DFT results

Q: What does rev-vdW-DF2 give for a sheet of SnGeSe2 (#11) (1 monolayer)?
A: The electron affinity (EA) is 4.12 eV.